Simulation summary

the Ru-Co-Rh compound Ru3Co4Rh (space group Pmm2) was studied in DFT-r2SCAN, where its ρ equals 10.80 g/cm^3, its mean NN distance equals 2.555 angstrom, its lattice parameter a equals 2.652 angstrom, its unit-cell parameter b equals 4.167 angstrom, its cell parameter along the c axis equals 8.929 angstrom and its average distance between Rh and its 12 nearest neighbours equals 2.577 angstrom.
Within DFT-r2SCAN, MgCd2 (space group Fmmm) is found to have a ρ of 6.529 g/cm^3, a mean NN distance of 3.076 angstrom and an average distance between Cd and its 14 nearest neighbours of 3.286 angstrom.
ZnCd3Ge2Pb2As8 (space group C2) was studied in DFT-r2SCAN, where its ρ equals 6.043 g/cm^3, its mean NN distance equals 2.522 angstrom, its lattice parameter a equals 8.459 angstrom, its unit-cell parameter b equals 11.98 angstrom, its cell parameter along the c axis equals 8.466 angstrom and its β (conventional cell) equals 90.01 deg.
Within DFT-HSE06, CsRbAg6TeS3 (space group Cm) is found to have a ρ of 4.385 g/cm^3, a mean NN distance of 2.619 angstrom, a lattice parameter a of 16.58 angstrom, a unit-cell parameter b of 5.954 angstrom, a cell parameter along the c axis of 10.62 angstrom and a β (conventional cell) of 128.1 deg.
Within DFT-r2SCAN, barium calcium magnesium nitride (Ba2CaMgN8) (space group C2) is found to have a ρ of 3.932 g/cm^3, a mean NN distance of 1.628 angstrom, a lattice parameter a of 13.73 angstrom, a unit-cell parameter b of 4.428 angstrom, a cell parameter along the c axis of 6.579 angstrom and a β (conventional cell) of 107.7 deg.
Within DFT-PBEsol, Sr4TeS3 (space group Pm-3m) is found to have a ρ of 4.069 g/cm^3, a mean NN distance of 3.083 angstrom, a lattice parameter a of 6.166 angstrom, an average distance between Te and its 6 nearest neighbours of 3.083 angstrom and an average distance between S and its 6 nearest neighbours of 3.083 angstrom.
the Fe-Al-Ga compound Fe12Al3Ga (space group Imm2) was studied in DFT-PBEsol, where its ρ equals 7.338 g/cm^3, its mean NN distance equals 2.470 angstrom, its lattice parameter a equals 5.105 angstrom, its unit-cell parameter b equals 8.233 angstrom, its cell parameter along the c axis equals 8.838 angstrom and its average distance between Ga and its 12 nearest neighbours equals 2.560 angstrom.
Within DFT-r2SCAN, Zr3TiO8 (space group Pm) is found to have a ρ of 4.552 g/cm^3, a mean NN distance of 2.036 angstrom, a lattice parameter a of 5.076 angstrom, a unit-cell parameter b of 3.216 angstrom, a cell parameter along the c axis of 10.05 angstrom and a β (conventional cell) of 90.90 deg.
Within DFT-PBEsol, the Ti-Ta-Co-Ni compound TiTaCo2Ni4 (space group Pmm2) is found to have a ρ of 10.42 g/cm^3, a mean NN distance of 2.522 angstrom and an average distance between Ni and its 12 nearest neighbours of 2.544 angstrom.
Within DFT-HSE06, strontium magnesium vanadium oxide (SrMg2V2O8) (space group R3m) is found to have a ρ of 3.756 g/cm^3, a mean NN distance of 1.798 angstrom, a lattice parameter a of 5.638 angstrom, a cell parameter along the c axis of 17.64 angstrom, an average distance between Sr and its 6 nearest neighbours of 2.525 angstrom and an average distance between Mg and its 6 nearest neighbours of 2.368 angstrom.
Within DFT-r2SCAN, tantalum silicide (Ta7Si) (space group I4/mmm) is found to have a ρ of 15.31 g/cm^3, a mean NN distance of 2.829 angstrom and an average distance between Si and its 8 nearest neighbours of 2.831 angstrom.
Zn8SeTe7 (space group Pmm2) was studied in DFT-HSE06, where its ρ equals 5.494 g/cm^3, its mean NN distance equals 2.613 angstrom, its lattice parameter a equals 4.309 angstrom, its unit-cell parameter b equals 8.618 angstrom, its cell parameter along the c axis equals 12.17 angstrom and its average distance between Zn and its 4 nearest neighbours equals 2.638 angstrom.
the Mn-Co-Ni compound Mn4Co3Ni (space group Fmm2) was studied in DFT-PBEsol, where its ρ equals 9.394 g/cm^3, its mean NN distance equals 2.385 angstrom, its lattice parameter a equals 4.819 angstrom, its unit-cell parameter b equals 7.791 angstrom, its cell parameter along the c axis equals 8.574 angstrom and its average distance between Co and its 12 nearest neighbours equals 2.424 angstrom.
Within DFT-r2SCAN, calcium silver bismuth antimonide (Ca4Ag16BiSb3) (space group P-43m) is found to have a ρ of 8.061 g/cm^3, a mean NN distance of 2.968 angstrom, a lattice parameter a of 7.973 angstrom, an average distance between Bi and its 16 nearest neighbours of 3.352 angstrom and an average distance between Sb and its 16 nearest neighbours of 3.340 angstrom.
Ni3Cd4 (space group I4/mmm) was studied in DFT-r2SCAN, where its ρ equals 9.475 g/cm^3, its mean NN distance equals 2.681 angstrom, its lattice parameter a equals 3.006 angstrom, its cell parameter along the c axis equals 24.27 angstrom and its average distance between Ni and its 12 nearest neighbours equals 2.790 angstrom.
Zr3NbTi2Ge4 (space group Amm2) was studied in DFT-r2SCAN, where its ρ equals 6.985 g/cm^3, its mean NN distance equals 2.645 angstrom, its lattice parameter a equals 3.729 angstrom, its unit-cell parameter b equals 9.832 angstrom, its cell parameter along the c axis equals 9.763 angstrom and its average distance between Zr and its 6 nearest neighbours equals 2.786 angstrom.
Within DFT-r2SCAN, the Zr-Mn-Pb compound Zr6MnPb2 (space group P-62m) is found to have a ρ of 8.499 g/cm^3, a mean NN distance of 2.863 angstrom, a lattice parameter a of 8.071 angstrom, a cell parameter along the c axis of 3.521 angstrom and an average distance between Pb and its 11 nearest neighbours of 3.173 angstrom.
YTeO (space group Cmce) was studied in DFT-r2SCAN, where its ρ equals 6.191 g/cm^3, its mean NN distance equals 2.459 angstrom, its lattice parameter a equals 13.30 angstrom, its unit-cell parameter b equals 6.142 angstrom, its cell parameter along the c axis equals 6.108 angstrom and its average distance between Y and its 4 nearest neighbours equals 2.352 angstrom.
Within DFT-PBEsol, Ba8Cu3Au3Zn2 (space group Fmm2) is found to have a ρ of 6.454 g/cm^3, a mean NN distance of 2.976 angstrom, a lattice parameter a of 9.167 angstrom, a unit-cell parameter b of 9.219 angstrom, a cell parameter along the c axis of 24.49 angstrom and an average distance between Au and its 2 nearest neighbours of 2.714 angstrom.
Pt2Co4NiAl7 (space group Pm) was studied in DFT-r2SCAN, where its ρ equals 8.380 g/cm^3, its mean NN distance equals 2.481 angstrom, its lattice parameter a equals 6.486 angstrom, its unit-cell parameter b equals 2.954 angstrom, its cell parameter along the c axis equals 9.121 angstrom and its β (conventional cell) equals 97.88 deg.
Zr4Ta2Si3C2 (space group C2) was studied in DFT-r2SCAN, where its ρ equals 7.390 g/cm^3, its mean NN distance equals 2.381 angstrom, its lattice parameter a equals 6.349 angstrom, its unit-cell parameter b equals 10.44 angstrom, its cell parameter along the c axis equals 6.008 angstrom and its β (conventional cell) equals 109.5 deg.
Within DFT-HSE06, Mg2WTeO8 (space group P2) is found to have a ρ of 6.166 g/cm^3, a mean NN distance of 1.887 angstrom, an average distance between W and its 6 nearest neighbours of 1.943 angstrom and an average distance between Te and its 6 nearest neighbours of 1.927 angstrom.
the Nb-In-Ga compound Nb6InGa (space group Pm-3) was studied in DFT-r2SCAN, where its ρ equals 8.599 g/cm^3, its mean NN distance equals 2.631 angstrom, its lattice parameter a equals 5.233 angstrom, its average distance between In and its 12 nearest neighbours equals 2.944 angstrom and its average distance between Ga and its 12 nearest neighbours equals 2.907 angstrom.
Within DFT-PBEsol, the Ag-Cu-Au compound Ag5CuAu (space group P2/m) is found to have a ρ of 11.90 g/cm^3, a mean NN distance of 2.753 angstrom, a cell parameter along the c axis of 16.25 angstrom, a β (conventional cell) of 96.46 deg, an average distance between Cu and its 12 nearest neighbours of 2.777 angstrom and an average distance between Au and its 12 nearest neighbours of 2.796 angstrom.